## Zn3PdCu4 [Im-3m]
PET-OMat-S (machine-learned potential) results
remark: doubtful: the cell and its end members may not have kept one structure
ΔE_mix vs. Pm-3m PdCu and Pm-3m ZnCu: -39.90 meV/atom